Computed values

compound; symmetry; system; theory; remark; result; experimental value
TaNbAl6; P4/mmm; -; r2SCAN; -; bulk modulus K 140 GPa; -
TBCCO-2201; I4/mmm; -; r2SCAN; -; formation energy -1.6 eV/atom; -
InSbS4; I-4; -; r²SCAN+rVV10; -; "calculated density 3.71 g/cm^3; E_compound − E_competing phases 136 meV atom⁻¹; cohesive energy 3.29 eV/atom"; -
Ge8Se7S; P-1; -; r²SCAN+D4; -; mean atomic volume 24 Å^3/atom; -
CrB-type scandium monosilicide; -; -; r2SCAN; -; "calculated density 3.36 g/cm^3; E_compound − E_competing phases -79 meV atom⁻¹; cohesive energy 5.21 eV/atom; DOS at the Fermi level 0.49 per eV per atom"; density = 3.363 g/cm³ (X-ray)
NiRhAs(111); P4/nmm; -; BEEF-vdW, on RPBE's structures; -; "C adsorption energy (BEEF-vdW) 2.23 eV; ΔE_CH3* (BEEF-vdW) 0.63 eV; BEEF-vdW adsorption energy difference E_ads(C) − E_ads(CH3) 1.61 eV"; -
BaBiO2(NO3); Cm; (010) face; r²SCAN+rVV10; perhaps lowered by a distortion; surface energy σ 1.3 J/m2; -
HgSb2O6; P-31m; -; HSE06; -; computed electronic band gap 2.1 eV; -
S12A7; I-4; interstitial Se atom; r²SCAN, against HSE06's band edges; -; "acceptor charge transition level referenced to the VBM 1.35 eV; trap depth of the deepest defect level, relative to the nearest band edge 1.35 eV"; -
Bi4O7; P-1; neutral Bi vacancy, Bi-rich; r2SCAN; -; E_f 5.1 eV; -
ZrGe2; Cmcm; interstitial H; r2SCAN; -; "relaxation volume of one H interstitial 4.7 Å3; change in total magnetic moment of the cell on adding one H atom 0.00 μ_B"; -
rhodium triarsenide; Im-3; -; r²SCAN+rVV10; -; formation energy -0.5 eV/atom; -